Computed values

Co5NiCu4 (P3m1), Ir substituting for Co (site 1 of 5), 20% Ir | DFT-LDA | DOS within ~0.4 eV of E$_F$ 0.973 states/eV per atom | spin polarization around the Fermi energy -44.04 % | total magnetization of the cell 6.727 μB | maximum local spin moment 1.601 μB
Al$_3$Co$_2$Ir (P4/mmm), neutral iridium-on-aluminum antisite defect (Ir$_\text{Al}$) (next to 6 Al and 8 Co), 24-atom cell | GGA-PBEsol | DOS within ~0.4 eV of E$_F$ 0.531 states/eV per atom | spin polarization around the Fermi energy 1.69 % | total magnetization of the cell 3.965 μB | maximum local spin moment 0.522 μB
Ag4Cu3Al (R3m), In substituting for Ag (site 1 of 4), 1 in 16 | vdW-DF3-opt1 | DOS within ~0.4 eV of E$_F$ 0.288 states/eV per atom
Ga3Bi2SbSe6Te3 (P31m) | rev-vdW-DF2 | DOS within ~0.4 eV of E$_F$ 0.160 states/eV per atom
Sr5Pd2Ag (Fmmm) | r²SCAN | DOS within ~0.4 eV of E$_F$ 0.582 states/eV per atom
Cu$_3$Mg$_2$Ge (R-3m), neutral vacant germanium site (Va$_\text{Ge}$), 24-atom cell | GGA-PBEsol | DOS within ~0.4 eV of E$_F$ 0.328 states/eV per atom
Mo$_5$Nb$_7$ (Cmmm), neutral vacant molybdenum site (Va$_\text{Mo}$) (next to 8 Nb), 24-atom cell | r²SCAN | DOS within ~0.4 eV of E$_F$ 0.846 states/eV per atom
Ni3Sn (P63/mmc), Sb substituting for Sn, 1 in 6 | GGA-PBEsol | DOS within ~0.4 eV of E$_F$ 0.806 states/eV per atom